With r²SCAN, we obtain for Ho1 Ir1 Sn1 in #189 an ωp of 3.5 eV, a root mean square electron velocity on the Fermi surface of 0.37 ×10⁶ m/s, a logarithmic average phonon frequency ω_log of 9.6 meV, a coupling-weighted RMS phonon energy of 12 meV, a λ⟨ω²⟩ of 110 meV² and a phonon energy ħω where cumulative λ(ω) reaches λ/2 of 11 meV.
Calculations on HfCo2Si2 in I4/mmm with PBEsol + spin-orbit coupling yield an ωp of 4.4 eV, a root mean square electron velocity on the Fermi surface of 0.47 ×10⁶ m/s, a logarithmic average phonon frequency ω_log of 21 meV, a coupling-weighted RMS phonon energy of 30 meV, a λ⟨ω²⟩ of 190 meV² and a phonon energy ħω where cumulative λ(ω) reaches λ/2 of 19 meV.
With GGA-PBEsol, we obtain for Ni3 Pt1 in #47 a spin-resolved plasma frequency (majority channel) of 4.6 eV, a majority-spin density of states at the Fermi level of 0.20 per eV per atom, an e–ph coupling parameter λ_maj of majority-spin electrons of 0.084, a majority-spin transport electron-phonon coupling constant of 0.083, a spin-resolved plasma frequency (minority channel) of 4.2 eV and a minority-spin DOS at EF of 1.42 per eV per atom.
With PBEsol + spin-orbit coupling, we obtain for Au2 Ga1 Mg1 in #194 a plasma frequency along the a axis of 6.9 eV and a plasma energy along the c axis of 4.1 eV.
Calculations on Ge4 Ru2 Sm3 in #12 with r²SCAN yield an ωp of 2.8 eV, a root mean square electron velocity on the Fermi surface of 0.38 ×10⁶ m/s, a density of states at the Fermi level for both spins of 0.41 per eV per atom, a λep of 0.42, an electron-phonon coupling parameter for transport of 0.44 and a phonon energy ħω where cumulative λtr(ω) reaches λtr/2 of 13 meV.
Calculations on CsCl-type YAg with r²SCAN yield an ωp of 5.1 eV, a root mean square electron velocity on the Fermi surface of 0.65 ×10⁶ m/s, a logarithmic average phonon frequency ω_log of 9.2 meV, a coupling-weighted RMS phonon energy of 12 meV, a λ⟨ω²⟩ of 46 meV² and a phonon energy ħω where cumulative λ(ω) reaches λ/2 of 8.5 meV.
Calculations on Ca2 Ge1 Pd2 in #43 with r²SCAN yield an ωp of 1.8 eV, a root mean square electron velocity on the Fermi surface of 0.34 ×10⁶ m/s, a density of states at the Fermi level for both spins of 0.23 per eV per atom, a λep of 0.21, an electron-phonon coupling parameter for transport of 0.23 and a phonon energy ħω where cumulative λtr(ω) reaches λtr/2 of 11 meV.
Calculations on Ge4 Li15 in #220 with r²SCAN yield an ωp of 1.7 eV, a root mean square electron velocity on the Fermi surface of 0.21 ×10⁶ m/s, a logarithmic average phonon frequency ω_log of 25 meV, a coupling-weighted RMS phonon energy of 33 meV, a λ⟨ω²⟩ of 500 meV² and a phonon energy ħω where cumulative λ(ω) reaches λ/2 of 30 meV.